First-principles data

formula; space group; case; functional; remark; result
insertion channel of the gas-phase SiHCl + TiBr₄ reaction leading to Ti(SiHBrCl)Br₃; -; -; ωB97X-D3(BJ); -; "r(Ti–Br) of the reacting bond in the first reactant 2.30 Å; Mayer bond order of the reacting Ti-Br bond in the first reactant 1.24; Hirshfeld charge of Ti in the first reactant 0.30 e"
short-circuited thin-film capacitor of (001)-oriented P4mm PbTiO₃ contacted by the SrO planes of two SrRuO₃(001) electrodes; -; 17 cation planes thick, ending in TiO2, cubic perovskite SrRuO3 strained to fit the film, abrupt single-domain model, with Nb in place of all the outermost cations at its top interface, polarized away from the top interface, reached by spontaneous reversal from the opposite polarity, at the interface that the polarization points away from; r²SCAN+rVV10; "not checked against measurements; the film reconstructed here"; "interface distance d from the film's terminal cations to the electrode's first atomic layer 2.11 Å; rumpling of the electrode's first atomic plane 0.16 Å; QTAIM charge per unit area on the closer half of the electrode 0.09 e/nm²; average net charge on the film's outermost oxygen atoms from Bader analysis -1.28 e; Δz_max of the film's O beyond its outermost cations 0.15 Å"
GaN(0001) surface with 3/4 of the topmost Ga atoms terminated by OH and the remaining 1/4 by H₂O; -; adsorbed product of the step O-H* + Si2Cl6 → O-Si(SiCl3)Cl2* + HCl (SiCl3 = trichlorosilyl), coverage 0.95 per nm²; r²SCAN on r²SCAN+rVV10 geometries; "the slab has an unscreened polarization field; the surface is metastable, as it has a lower form; the product may have lower forms"; ΔVL on adsorption with respect to the adsorbate-free substrate 0.73 eV
amorphous InGaZnO4 (cooled at 3 K/ps); -; "H atom (neighbours Zn at 1.74 Å (which has 3 O), In at 1.88 Å (4 O); nearest O at 2.88 and 2.92 Å) at an O vacancy holding one H (charge +1; as H on metal; the missing O was bonded to 1 In, 1 Ga and 1 Zn; nearest metals Zn at 1.8 Å, In at 2.0 Å, Ga at 2.5 Å, Ga at 3.3 Å and In at 3.7 Å)"; DFT-r2SCAN; "such values missed their lab check, which had only other elements; a learned potential made the glass"; "²H quadrupole coupling constant C_Q 0.073 MHz; quadrupolar asymmetry parameter η_Q 0.01"
pristine α-Al₂O₃(0001); -; C atom (bonded to 3 H and N) of intact adsorbed MeNH2, coverage 0.73 per nm²; PBEsol ΔSCF on r²SCAN+rVV10 geometries; not checked against measurements; core-level C 1s binding-energy shift (relative to C bonded to 3 H and N in gaseous MeNH2) 0.37 eV
amorphous SiO2 with 4.1 OH per nm²; -; "band of the Si-O stretch of OH bonded to Si (mixed with the motion of the slab's own bonds; the lower in wavenumber of 2 such; one mode per cell) at the reacting site after the step O-H* + O-HfI3* → (O)2HfI2* + HI (earlier: HfI4 binds at O-H and loses I as HI), 1.5 nm² cell"; r²SCAN+rVV10; "not checked against measurements; one small patch, and a learned potential made the glass; the product may have lower forms"; infrared intensity per cell for polarization perpendicular to the surface 0.9 km/mol
trigonal silicon nitride; No. 159; α-Si3N4-type structure, in shear on (0001) along [-12-10], other stresses relaxed; DFT-r2SCAN; "this method missed its lab check; the indices depend on the axes' setting, which may be turned 180° about c from the usual one; the crystal gives way abruptly"; τ_ideal (true shear stress, first peak) 36.4 GPa
amorphous In-Ga-Zn oxide (In:Ga:Zn = 3:1:1); -; "O atom (bonded to 1 In, 1 Ga and 2 Zn; to 2 In, 1 Ga and 2 Zn without the defect; 2.71 Å from the defect) at interstitial H (charge -1; as a hydroxyl; nearest metals Ga at 2.4 Å, Zn at 2.5 Å, In at 2.6 Å, In at 2.8 Å and In at 2.9 Å)"; DFT-r2SCAN; "not checked against measurements; a learned potential made the glass; it may ionize in a larger cell; metals trap two of the electrons, and in HSE06 such forms are almost never as stable as charge +1; includes a lasting rearrangement of the glass; without the cell's charged background, about 0.2 eV higher per unit of positive charge; with the core hole its sign may differ"; "initial-state ΔBE(O 1s) vs. the O mean in the defect-free film -0.41 eV; O 1s BE shift (initial state only, same atom, defective minus pristine) -0.21 eV"
Si(100)-(2×1), with one H on each dimer atom; -; band of the antisymmetric C-H stretch of CH2 bonded to C and N (3 modes per cell) at the reacting site after the step Si-H* + Hf(NEt2)4 → Si-Hf(NEt2)3* + HNEt2, 1.2 nm² cell; r²SCAN+rVV10; the product may have lower forms; "min. harmonic freq. in the band 2953 cm^-1; harmonic vibrational frequency of the band's highest mode 2964 cm^-1"
pristine Pt(111); -; ordered monolayer of the carboxylic acid C12H22O2 (R-COOH → RCOO* + ½ H2, R = undec-10-enyl); rev-vdW-DF2; "not checked against measurements; a small difference, which magnifies errors"; "ΔE per added molecule (3.75 → 4.28 molecules/nm², ΔE < 0 favorable) -1.4 eV; ΔE per added molecule (4.28 → 5.00 molecules/nm², ΔE < 0 favorable) -0.9 eV"
hydroxylated (1̄11) face of monoclinic-phase HfO₂ with singly coordinated OH at 2.3 nm⁻² and bridging OH at 2.3 nm⁻²; -; "band of the wag of H bonded to Hf and Si (mixed with the bend of SiH bonded to Hf and two O; bend of OH bonded to two Hf; the higher in wavenumber of 2 such; one mode per cell) at the reacting site after the step O-H* + SiH3(NSi2H6) → O-SiH3* + disilazane, 1.3 nm² cell"; DFT-PBEsol; "such values missed their lab check in r2SCAN+rVV10; the product may have lower forms"; ω_harm 867 cm^-1
N diffusion along the (11-22)[1-100] symmetric tilt grain boundary in hcp Ru; -; -; DFT-r2SCAN; this method missed its lab check; "interstitial N migration energy along [11̄00] 1.07 eV; interstitial N migration energy along [112̄3̄] 0.92 eV"
gaseous CoCp(vtms); -; name: (cyclopentadienyl)(vinyltrimethylsilane)cobalt; ωB97X-D3(BJ); -; "shortest central atom–ligand distance d(Co–C) 1.996 Å; longest centre–ligand distance r_max(Co–C) 2.316 Å; Cp-Co-vtms angle 153 degrees"
the aqueous oxidation of the Ge-H bond of GeH(SiH3)2-H (a cluster model of SiGe) by peracetic acid with HF; -; 3 further explicit waters, etchant at 1 mol/L, its parts already together, one-step oxidation; LC-ωPBE-D3(BJ)/SMD//B3LYP-D4; "this method missed its lab check; the change with temperature is unreliable; B3LYP-D4 and ωB97M-V disagree, so the saddle may be misplaced; ωB97M-V's barriers for Ge and SiGe are far above those from measured etch rates"; log10 of the per-bond transition state theory rate in s⁻¹ at 80 °C with 1 M preformed etchant complex -9.8
reaction SiH3CH3* → CH3* + SiH3* on Si-terminated IrSi(011) (axes b < a < c) precovered with 7.6 Si per nm²; -; 1.57 nm² cell; harmonic transition-state theory on RPBE//rev-vdW-DF2; "the surface itself rearranges; the reactant is unbound in this method, so this means little"; "base-10 logarithm of the forward reaction rate constant in s⁻¹ at 200 °C -6.1; base-10 logarithm of the forward reaction rate constant in s⁻¹ at 300 °C -3.2; base-10 logarithm of the forward reaction rate constant in s⁻¹ at 400 °C -1.1"
chd adsorbed on Mo(110) precovered with 1.7 C6H6 per nm²; -; 1.75 nm² cell, chd: 1,3-cyclohexadiene; rev-vdW-DF2; -; "net Bader charge of the adsorbate -1.10 e; adsorption-induced work function shift Δφ -0.26 eV; wavenumber of the stiffest harmonic adsorbate mode 2951 cm^-1"
amorphous Al₂O₃/amorphous InGaZnO₄ heterostructure; -; "Zn atom (bonded to 4 O at 1.87 to 2.16 Å; 2.3 Å from the defect's centre; 0.8 Å into the amorphous InGaZnO4 from the interface) at an O vacancy (charge +2; 0.2 Å into the amorphous InGaZnO4 from the interface) in a stack"; r²SCAN ΔSCF on HSE06 geometries; "atoms' shifts narrowly missed their lab check; one small model of the interface; includes a wider rearrangement of the stack"; Zn 2p binding energy shift with respect to the same atom without the defect 0.87 eV
H/Ge(110) (H-capped everywhere but the reacting site); -; gain peak (mostly the symmetric B-H stretch of BH2 bonded to Ge) in the infrared difference spectrum (after less before, reacting groups only, field normal to the surface, 20 cm-1 line width) of the step BH3(g) → BH2* + H* (at two bonded surface atoms (bare Ge and bare Ge)), 1.4 nm² cell; r²SCAN+rVV10; "not checked against measurements; the product may have lower forms"; per-cell gain in infrared absorption intensity, given as that of one equally tall line 31 km/mol
m-zirconium dioxide; -; Cl_O, charge +1, at a 3-fold site of O, C1 symmetry, atom: the defect's Cl, with 3 Zr and 9 O as neighbours; DFT-r2SCAN; -; "maximum eigenvalue of the atom's 3×3 on-site Hessian block (all other atoms frozen) 24.5 eV/Å²; on-site force constant along the intermediate principal axis (all other atoms fixed) 9.83 eV/Å²; on-site IFC (softest axis, other atoms fixed) 4.75 eV/Å²"
T-phase (P42/nmc) Hf₀.₅Zr₀.₅O₂ (101) film with 5 layers of metal ions and vacuum on both sides; -; indexed on a 3.6 × 3.6 × 5.2 Å cell, Hf and Zr in alternate planes, with 6 H2O taken up on each face per 45 Å² cell; one-shot HSE06 on r²SCAN+rVV10 orbitals and geometries; "the same calculation in r2SCAN+rVV10 missed its lab check; the bare film is only metastable"; binding energy per adsorbed H₂O relative to the pristine film (negative for favorable binding) -0.831 eV
rutile TiO2; P42/mnm; vacancy of Ti, net spin 1 μB at charge -1 and 0 μB at charge -2, in a metastable form at charge -2; DFT-HSE06; "one charge is never the lowest (negative U); depends on the cell's size; the host also self-traps holes; from an extrapolated curve; such barriers missed their lab check, and real ones can be far lower"; classical barrier for hole capture at charge state -2 (configuration-coordinate diagram) 0.00 eV
Al3Sc; Pm-3m; randomly placed Cl atoms on Al sites, 5.8 per 100 lattice sites, or 8% of the Al sites; DFT-PBEsol; many defects may have changed form on relaxing; "closest Cl···Cl contact 2.82 Å; minimum interatomic distance r_min for Cl-Sc pairs 2.54 Å; minimum interatomic distance r_min for Cl-Al pairs 2.39 Å; closest Sc···Sc contact 3.58 Å; minimum interatomic distance r_min for Sc-Al pairs 2.77 Å; closest Al···Al contact 2.67 Å"
near-interface oxygen vacancy in a-La₂O₃/a-HfO₂; -; 5.4 Å into the amorphous HfO2 from interface 1, at a site bonded to 3 Hf; HISS; "one site in one model; shallow levels aren't counted; a lower structure may be missing"; "most stable defect charge state with the Fermi energy at the amorphous La₂O₃ valence-band edge 2 e; charge state of lowest formation energy at the conduction band minimum of amorphous La₂O₃ -2 e"
the gas-phase reaction MoCp2 + Si(NH2)(OSiH3)3 → MoH(NHSi(OSiH3)3)Cp2; -; "second reactant: a molecular model of an amino group on oxide; surface modeled: silicon oxynitride"; ωB97X-D3(BJ); -; "H–N distance in the product (broken bond) 2.41 Å; Mayer bond order of the broken H-N bond in the product 0.00; r(Mo–H) for the bond formed in the product 1.66 Å; Mayer bond order (MBO) of the newly formed Mo–H bond in the product 0.81; r(Mo–N) for the bond formed in the product 2.10 Å; Mayer bond order (MBO) of the newly formed Mo–N bond in the product 0.75"